Simulation summary

RbAlO2 (Fd-3m, cubic) by r²SCAN → number of 4p electrons per rubidium atom in filled states 5.9, mean energy of the filled rubidium 4p states measured from the valence band edge -10.42 eV, number of 3p electrons per aluminum atom in filled states 0.8, mean energy of the filled aluminum 3p states measured from the valence band edge -2.98 eV, number of 2p electrons per oxygen atom in filled states 5.3, mean energy of the filled oxygen 2p states measured from the valence band edge -1.96 eV
PdAu3Zn2 (C2/m, monoclinic) by r²SCAN → number of 4d electrons per palladium atom in filled states 9.6, occupied Pd 4d band centre relative to EF -2.62 eV, number of 5d electrons per gold atom in filled states 9.8, occupied Au 5d band centre relative to EF -4.65 eV, number of 3d electrons per zinc atom in filled states 10, occupied Zn 3d band centre relative to EF -7.54 eV
TlIn3S5 (C2/m, monoclinic) by r²SCAN → number of 3p electrons per sulfur atom in filled states 4.7, mean energy of the filled sulfur 3p states measured from the valence band edge -1.95 eV
NaTbSe2 (R-3m, rhombohedral) by r²SCAN+rVV10 → number of 5d electrons per terbium atom in filled states 1.8, number of 4p electrons per selenium atom in filled states 4.9, mean energy of the filled selenium 4p states measured from the valence band edge -1.68 eV
BaC8 (P6/mmm, hexagonal) by r²SCAN → number of 5p electrons per barium atom in filled states 5.9, occupied Ba 5p band centre relative to EF -14.82 eV, number of 2p electrons per carbon atom in filled states 3.0, occupied C 2p band centre relative to EF -7.84 eV
NH4OsCl6 (P-1) by r²SCAN+rVV10 → number of 2p electrons per nitrogen atom in filled states 4.2, mean energy of the filled nitrogen 2p states measured from the valence band edge -8.03 eV, number of 1s electrons per hydrogen atom in filled states 0.4, mean energy of the filled hydrogen 1s states measured from the valence band edge -8.03 eV, number of 5d electrons per osmium atom in filled states 5.8, mean energy of the filled osmium 5d states measured from the valence band edge -3.79 eV
Y2Rh3IrGa4 (P-4m2) by r²SCAN → number of 4d electrons per yttrium atom in filled states 1.8, occupied Y 4d band centre relative to EF -2.77 eV, number of 4d electrons per rhodium atom in filled states 8.4, occupied Rh 4d band centre relative to EF -2.61 eV, number of 5d electrons per iridium atom in filled states 8.1, occupied Ir 5d band centre relative to EF -2.79 eV
BaNi2Ga3 (Cmcm, orthorhombic) by r²SCAN → number of 4p electrons per gallium atom in filled states 2.5, occupied Ga 4p band centre relative to EF -3.19 eV